Calculated properties

Compound, Space group, System, Theory, Remark, r2SCAN energy of NH₃ fragments coadsorbed on neighboring sites [eV]
intermetallic Ca₂LaHg₃, "Cmmm, orthorhombic", (010) surface, r2SCAN, "on (010), N next to Ca, H to Ca, Hg and La", -1.20
intermetallic MgCoAl₂, "Cmcm, orthorhombic", (010) surface, r2SCAN, "on (010), N next to Al and Mg, H to Co", -1.52
lanthanum nickel silicide La₃Ni₃Si₇, "Amm2, orthorhombic", (115) surface, r2SCAN, "on the first side of (115), N next to La, H to Si", -0.92
intermetallic EuPb, "P4/mmm, tetragonal", (110) surface, r2SCAN, "on (110), N next to Eu, H to Pb", -0.20